Simulation summary

rhombohedral WTa<sub>3</sub>C<sub>3</sub> (R3m, No. 160) by MACE-MPA-0 (machine-learned potential) => compression modulus 297 GPa
tetragonal Co<sub>2</sub>Cr<sub>2</sub>V<sub>3</sub>Nb (I4mm, No. 107) by PET-OMat-S (machine-learned potential) => compression modulus 193 GPa
tetragonal Co<sub>5</sub>V<sub>4</sub> (I4/mmm, No. 139) by MEAM (force field) => compression modulus 175 GPa
rhombohedral lead metastannate (PbSnO<sub>3</sub>) (R3c, No. 161) by HSE => compression modulus 130 GPa